DFT results

[DFT-LDA] HfO2 (Pca2₁) doped with Ti at 12.5% of the cation sublattice, biaxially strained (+2%) (111) film, single Hf28Ti4O64 SQS, coherent polarization reversal by exchange of the polar and nonpolar spacer layers (remark: not checked against measurements): switching barrier = 63.4 meV per formula unit, energy of the reversed state relative to the start, with the dopants left in place = -1.3 meV per formula unit, spontaneous polarization (half the charge switched along c) = 49.0 μC/cm²
[HSE06 on r2SCAN+rVV10 geometries] Y,Ta-codoped polar orthorhombic Hf0.5Zr0.5O2 (Pca2₁) with 6.25% Y and 6.25% Ta on the cation sites, (001) epitaxial film, biaxial strain of -2%, alloy modelled by one Hf14Zr14Y2Ta2O64 SQS, spatially uniform switching via a tetragonal structure (remark: not checked against measurements): switching barrier = 49.5 meV per formula unit
[DFT-LDA] La,Ta-codoped polar orthorhombic ZrO2 (Pca2₁) with 6.25% La and 6.25% Ta on the cation sites, (001)-oriented film at 0% biaxial strain, single Zr28La2Ta2O64 special quasirandom structure, lowest unconstrained polarization-switching path found for 32 formula units (remark: not checked against measurements): switching barrier = 18.0 meV per formula unit
[r²SCAN] polar orthorhombic ZrO2 (space group 29) with cation-site Ba at 6.25% and compensating O vacancies on 3.12% of the O sublattice, (001) layer under equibiaxial strain of +2%, one Zr30Ba2O62 special quasi-random cell, domain-wall-free switching through Pbcm with oxygen displaced across the cation layers (remark: not checked against measurements): switching barrier = 137.4 meV per formula unit, energy of the reversed state relative to the start, with the dopants left in place = 0.1 meV per formula unit, spontaneous polarization (half the charge switched along c) = 68.1 μC/cm²